Calculated properties

| Compound | Symmetry | Method | Result |
|---|---|---|---|
| La2PdAgAs2O2 | P-4m2 | r2SCAN meta-GGA | imaginary part of the interband dielectric function at 0.5 eV 15; imaginary part of the interband dielectric function at 0.75 eV 12; imaginary part of the interband dielectric function at 1 eV 2.4; imaginary part of the interband dielectric function at 1.25 eV 1.7; imaginary part of the interband dielectric function at 1.5 eV 1.4; imaginary part of the interband dielectric function at 2 eV 1.3 |
| AgCu3Ca2P4 | P-4m2, tetragonal | r2SCAN meta-GGA | imaginary part of the interband dielectric function at 3 eV 10; imaginary part of the interband dielectric function at 5 eV 9.0 |
| Al2Zn3Sr2 | C2/m, monoclinic | r2SCAN meta-GGA | imaginary part of the interband dielectric function at 0.5 eV 57; imaginary part of the interband dielectric function at 0.75 eV 49; imaginary part of the interband dielectric function at 1 eV 34; imaginary part of the interband dielectric function at 1.25 eV 26; imaginary part of the interband dielectric function at 1.5 eV 24; imaginary part of the interband dielectric function at 2 eV 22 |
| In2NbHf | P4/mmm, tetragonal | r2SCAN meta-GGA | imaginary part of the interband dielectric function at 0.5 eV 42; imaginary part of the interband dielectric function at 0.75 eV 54; imaginary part of the interband dielectric function at 1 eV 30; imaginary part of the interband dielectric function at 1.25 eV 21; imaginary part of the interband dielectric function at 1.5 eV 17; imaginary part of the interband dielectric function at 2 eV 16 |
| InRu2Zr3 | P4/mmm, tetragonal | r2SCAN meta-GGA | imaginary part of the interband dielectric function at 0.5 eV 38; imaginary part of the interband dielectric function at 0.75 eV 35; imaginary part of the interband dielectric function at 1 eV 44; imaginary part of the interband dielectric function at 1.25 eV 33; imaginary part of the interband dielectric function at 1.5 eV 41; imaginary part of the interband dielectric function at 2 eV 26 |
| SnBa2As2 | P4/mbm, tetragonal | r2SCAN+rVV10 | imaginary part of the interband dielectric function at 3 eV 11; imaginary part of the interband dielectric function at 5 eV 5.6 |
| SnZrScC | P6_3mc, hexagonal | r2SCAN meta-GGA | imaginary part of the interband dielectric function at 0.5 eV 38; imaginary part of the interband dielectric function at 0.75 eV 45; imaginary part of the interband dielectric function at 1 eV 30; imaginary part of the interband dielectric function at 1.25 eV 21; imaginary part of the interband dielectric function at 1.5 eV 19; imaginary part of the interband dielectric function at 2 eV 20 |
| Rh3NdC | Pm-3m, cubic | r2SCAN meta-GGA | imaginary part of the interband dielectric function at 0.5 eV 18; imaginary part of the interband dielectric function at 0.75 eV 22; imaginary part of the interband dielectric function at 1 eV 23; imaginary part of the interband dielectric function at 1.25 eV 22; imaginary part of the interband dielectric function at 1.5 eV 20; imaginary part of the interband dielectric function at 2 eV 21 |
| BaPd3Bi | Imma | r2SCAN+rVV10 | imaginary part of the interband dielectric function at 0.5 eV 38; imaginary part of the interband dielectric function at 0.75 eV 22; imaginary part of the interband dielectric function at 1 eV 24; imaginary part of the interband dielectric function at 1.25 eV 22; imaginary part of the interband dielectric function at 1.5 eV 19; imaginary part of the interband dielectric function at 2 eV 15 |
| Hf3Sc2MgN6 | C2/m, monoclinic | r2SCAN meta-GGA | imaginary part of the interband dielectric function at 3 eV 0.67; imaginary part of the interband dielectric function at 5 eV 4.3 |
| W2Nb5Ta5 | C2/m, monoclinic | r2SCAN meta-GGA | imaginary part of the interband dielectric function at 3 eV 19; imaginary part of the interband dielectric function at 5 eV 21 |
| YLa4C10 | Fmmm, orthorhombic | r2SCAN meta-GGA | imaginary part of the interband dielectric function at 3 eV 1.4; imaginary part of the interband dielectric function at 5 eV 2.0 |
| Cu4MnMg | F-43m, cubic | r2SCAN meta-GGA | imaginary part of the interband dielectric function at 3 eV 8.1; imaginary part of the interband dielectric function at 5 eV 5.0 |
| IrLaSbO | P4/nmm, tetragonal | r2SCAN meta-GGA | imaginary part of the interband dielectric function at 0.5 eV 0.31; imaginary part of the interband dielectric function at 0.75 eV 3.2; imaginary part of the interband dielectric function at 1 eV 6.4; imaginary part of the interband dielectric function at 1.25 eV 8.5; imaginary part of the interband dielectric function at 1.5 eV 6.9; imaginary part of the interband dielectric function at 2 eV 12 |
| InPt7Ge2 | I4/mmm, tetragonal | r2SCAN meta-GGA | imaginary part of the interband dielectric function at 0.5 eV 68; imaginary part of the interband dielectric function at 0.75 eV 57; imaginary part of the interband dielectric function at 1 eV 29; imaginary part of the interband dielectric function at 1.25 eV 34; imaginary part of the interband dielectric function at 1.5 eV 31; imaginary part of the interband dielectric function at 2 eV 24 |
| Rh4YLaGe4 | P4/mmm, tetragonal | r2SCAN meta-GGA | imaginary part of the interband dielectric function at 3 eV 10; imaginary part of the interband dielectric function at 5 eV 8.8 |
| CuLa2N2 | I4/mmm, tetragonal | r2SCAN meta-GGA | imaginary part of the interband dielectric function at 0.5 eV 11; imaginary part of the interband dielectric function at 0.75 eV 10; imaginary part of the interband dielectric function at 1 eV 6.6; imaginary part of the interband dielectric function at 1.25 eV 3.4; imaginary part of the interband dielectric function at 1.5 eV 2.0; imaginary part of the interband dielectric function at 2 eV 5.1 |
| InRh5Mg4 | P4/mmm, tetragonal | r2SCAN meta-GGA | imaginary part of the interband dielectric function at 3 eV 8.4; imaginary part of the interband dielectric function at 5 eV 6.7 |
| ZrPtGa | P-62c | r2SCAN meta-GGA | imaginary part of the interband dielectric function at 3 eV 17; imaginary part of the interband dielectric function at 5 eV 12 |
| Ir2YSi | I4_1/amd, tetragonal | r2SCAN meta-GGA | imaginary part of the interband dielectric function at 0.5 eV 22; imaginary part of the interband dielectric function at 0.75 eV 25; imaginary part of the interband dielectric function at 1 eV 31; imaginary part of the interband dielectric function at 1.25 eV 33; imaginary part of the interband dielectric function at 1.5 eV 34; imaginary part of the interband dielectric function at 2 eV 22 |
| SnAu6Ba2Sb | C2/m, monoclinic | r2SCAN meta-GGA | imaginary part of the interband dielectric function at 0.5 eV 84; imaginary part of the interband dielectric function at 0.75 eV 44; imaginary part of the interband dielectric function at 1 eV 28; imaginary part of the interband dielectric function at 1.25 eV 25; imaginary part of the interband dielectric function at 1.5 eV 20; imaginary part of the interband dielectric function at 2 eV 12 |
| Au2ScSr | Fm-3m, cubic | r2SCAN meta-GGA | imaginary part of the interband dielectric function at 0.5 eV 22; imaginary part of the interband dielectric function at 0.75 eV 16; imaginary part of the interband dielectric function at 1 eV 8.9; imaginary part of the interband dielectric function at 1.25 eV 9.0; imaginary part of the interband dielectric function at 1.5 eV 11; imaginary part of the interband dielectric function at 2 eV 9.8 |
| Mn | P4_132, cubic | r2SCAN meta-GGA | imaginary part of the interband dielectric function at 3 eV 15; imaginary part of the interband dielectric function at 5 eV 9.0 |
| PtPdRhFe | I-4m2, tetragonal | r2SCAN meta-GGA | imaginary part of the interband dielectric function at 0.5 eV 55; imaginary part of the interband dielectric function at 0.75 eV 46; imaginary part of the interband dielectric function at 1 eV 47; imaginary part of the interband dielectric function at 1.25 eV 46; imaginary part of the interband dielectric function at 1.5 eV 46; imaginary part of the interband dielectric function at 2 eV 34 |